Simulation summary

We ran r2SCAN+rVV10 on InSbCl6 (P3, trigonal) and found that its enthalpy of formation is -1.23 eV/atom. When Sc4C2P (Cmcm, orthorhombic) is calculated with r²SCAN, the enthalpy of formation is -0.98 eV/atom.